vdW-DF-cx run on CCrMoN(11-20) surface [P3m1], 4.2 Å film (remark: doubtful) finished: WF = 4.29 eV
PW91 run on AgAl2Cu(100) surface [Imm2], 5.8 Å film finished: WF = 3.87 eV
DFT-PBE run on GaPt, (110) slab, about 10 Å thick finished: WF = 4.71 eV
DFT-PBE run on Al6NiPt3(11-20) surface [P3m1], 4.2 Å film finished: WF = 4.66 eV